Computed values

[BEEF-vdW] hexagonal BaGa5 (space group P6/mmm, No. 191): density of states within about 0.2 eV of the Fermi level = 0.494 states/eV per atom
[PBEsol] cubic YB6 (space group Pm-3m, No. 221), Pt_Y center, 1 out of 4: density of states within about 0.4 eV of the Fermi level = 0.111 states/eV per atom
[HSE06] RuRh (space group P-3m1), (0001) surface, 17.1 Å film (remark: doubtful: it includes the strain energy of another functional's geometry): surface energy = 2.03 J/m²
[PBEsol] cubic Cu3N (space group Pm-3m, No. 221), Mn_Cu center, 1 out of 24 (remark: doubtful: the moment doesn't fit the electron count, so bands are partly filled on this k-mesh): calculated gap between filled and empty levels = 0.000 eV
[HSE06] Ta3Nb4Rh, slab cut parallel to the (110) plane, thickness ≈ 9 Å, Mo substituted for the outermost Nb: work function = 4.65 eV
[HSE06] tetragonal Ta8Zn (110) (space group I4/mmm, No. 139), 13.6-Å-thick slab (remark: doubtful: it includes the strain energy of another functional's geometry): surface energy = 2.80 J/m²
[LDA] hexagonal HfIr6Si4 (space group P-6m2, No. 187), Vac_Si^× center (6-fold site), 33-atom supercell, referenced to the pure elements (remark: doubtful: it includes the strain energy of another functional's geometry): formation energy = 3.70 eV
[r2SCAN] tetragonal YZr2N3 (space group I4/mmm, No. 139): density of states within about 0.2 eV of the Fermi level = 0.260 states/eV per atom
[rVV10] rhombohedral SrGe2P2 (space group R-3m, No. 166): lowest optical phonon at the zone centre (negative if imaginary) = 70.55 cm⁻¹
[HSE06] monoclinic LuYO4 (010) (space group Cm, No. 8), 9.1-Å-thick slab: electron affinity = 1.16 eV
[HSE06] MgCdS2 (space group P3m1), In substituting for Cd (site 2 of 3), 1 in 9 (remark: doubtful: it includes the strain energy of another functional's geometry): substitution energy = 1.42 eV
[HSE03] tetragonal CaTi2Ga4 (space group I4/mmm, No. 139): calculated band gap = 0.00 eV
[LDA] tetragonal YPd7Si2 (space group I4/mmm, No. 139), H_i^× center, 30-atom supercell, referenced to the pure elements (remark: doubtful: it includes the strain energy of another functional's geometry): formation energy = -0.46 eV
[r2SCAN] trigonal Fe6Co5Ni (10-10) (space group P-3m1, No. 164), 6.9-Å-thick slab: surface energy = 2.76 J/m²
[HSE06] Ir3InB (space group Pm-3m): density of states within about 0.4 eV of the Fermi level = 0.319 states/eV per atom
[PET-MAD-S 1.6 (machine-learned potential)] orthorhombic SnSi5C6 (space group C222, No. 21), P_C center (next to 4 Si), 1 out of 12: substitution energy = 1.06 eV